Simulation summary

[r2SCAN+rVV10] (1 0 0) orthorhombic Sn3TeSe2 surface (space group Pnma): surface energy per unit area = 0.26 J/m2
[r2SCAN meta-GGA] Cd2AuAlS4 (space group I-42m), (001) surface: surface energy per unit area = 0.47 J/m2
[r2SCAN+D3] (01-12) rhombohedral LiBe3NOF8 surface (space group R3) (remark: perhaps lowered by a distortion): surface energy per unit area = 0.35 J/m2
[r2SCAN meta-GGA] (1 1 3) tetragonal GeSi2O6 surface (space group P43212) (remark: perhaps lowered by a distortion): surface energy per unit area = 1.72 J/m2
[r2SCAN+rVV10] (2 0 1) monoclinic Sc4Se3S2 surface (space group C2/m): surface energy per unit area = 0.64 J/m2
[r2SCAN meta-GGA] (3 1 0) orthorhombic intermetallic CaCu2Ga surface (space group Pna21): surface energy per unit area = 1.13 J/m2
[r2SCAN+rVV10] (1 0 1) tetragonal AgCuHgGeTe4 surface (space group I-4): surface energy per unit area = 0.42 J/m2
[r2SCAN meta-GGA] (10-10) rhombohedral intermetallic Mn2Co4AlSn surface (space group R-3m): surface energy per unit area = 2.22 J/m2
[r2SCAN meta-GGA] triclinic yttrium actinium beryllium oxide (YAc3Be4O10) (space group P1), (-1 1 1)-oriented surface: surface energy per unit area = 1.13 J/m2
[r2SCAN+rVV10] (0 0 1) orthorhombic Cu2CdSiTe2Se2 surface (space group Fmm2) (remark: may be polar): surface energy per unit area = 0.96 J/m2
[r2SCAN meta-GGA] (1 0 5) tetragonal intermetallic Fe2Rh surface (space group I4/mmm): surface energy per unit area = 2.57 J/m2
[r2SCAN meta-GGA] hexagonal tantalum molybdenum carbide (Ta2MoC3) (space group P63/mmc), (10-10)-oriented surface: surface energy per unit area = 2.29 J/m2
[r2SCAN meta-GGA] TlGe2Te3 (space group Imm2), (121) surface (remark: perhaps lowered by a distortion): surface energy per unit area = 0.17 J/m2
[r2SCAN meta-GGA] Mg5Cd2Ga (space group I4/mcm), (321) surface: surface energy per unit area = 0.68 J/m2
[r2SCAN meta-GGA] (0 0 1) orthorhombic intermetallic NaAu2Tl surface (space group Pmma): surface energy per unit area = 0.34 J/m2
[r2SCAN meta-GGA] tetragonal magnesium arsenide (MgAs4) (space group P41212), (1 1 2)-oriented surface: surface energy per unit area = 0.71 J/m2
[r2SCAN+rVV10] (1 0 2) tetragonal Mg6GeSb surface (space group P4/nmm): surface energy per unit area = 0.73 J/m2
[r2SCAN+rVV10] Th3O4S (space group R-3m), (10-17) surface (remark: may be polar): surface energy per unit area = 1.31 J/m2
[r2SCAN meta-GGA] triclinic lead chromium oxide (Pb3CrO6) (space group P-1), (1 0 -1)-oriented surface, spin-restricted: surface energy per unit area = 0.22 J/m2
[r2SCAN meta-GGA] (2 1 1) cubic intermetallic NbW3 surface (space group Pm-3n): surface energy per unit area = 3.20 J/m2
[r2SCAN+U] Ni3V2O8 (space group Cmce), (111) surface: surface energy per unit area = 1.15 J/m2
[r2SCAN meta-GGA] (1 0 0) tetragonal intermetallic Pd3PtAl4 surface (space group I4/mmm): surface energy per unit area = 1.28 J/m2
[r2SCAN meta-GGA] (10-17) rhombohedral La4Sn3GeO14 surface (space group R-3m) (remark: may be polar): surface energy per unit area = 1.35 J/m2
[r2SCAN+rVV10] (10-11) rhombohedral Na9RhSi6O18 surface (space group R3), alternative termination (remark: perhaps lowered by a distortion): surface energy per unit area = 1.16 J/m2
[r2SCAN+rVV10] trigonal lead bismuth telluride (Pb3Bi2Te6) (space group P3112), (11-20)-oriented surface: surface energy per unit area = 0.41 J/m2
[r2SCAN meta-GGA] (1 1 2) tetragonal Co5Ge2B surface (space group I4/mcm): surface energy per unit area = 1.63 J/m2
[r2SCAN meta-GGA] (2 1 0) cubic intermetallic Co2FeGa surface (space group Fm-3m): surface energy per unit area = 2.45 J/m2
[r2SCAN meta-GGA] (11-20) rhombohedral SnGeSe2 surface (space group R3m): surface energy per unit area = 0.32 J/m2
[r2SCAN meta-GGA] cubic barium iodide (BaI2) (space group Pa-3), (1 1 1)-oriented surface: surface energy per unit area = 0.16 J/m2
[r2SCAN+rVV10] tetragonal yttrium sulfide (YS2) (space group P4/nmm), (1 1 1)-oriented surface: surface energy per unit area = 0.69 J/m2
[r2SCAN meta-GGA] tetragonal strontium titanium nitride (SrTiN2) (space group P4/nmm), (0 0 1)-oriented surface: surface energy per unit area = 0.75 J/m2
[r2SCAN meta-GGA] tetragonal lanthanum copper nitride (La3CuN3) (space group P4/mmm), (2 1 0)-oriented surface: surface energy per unit area = 1.00 J/m2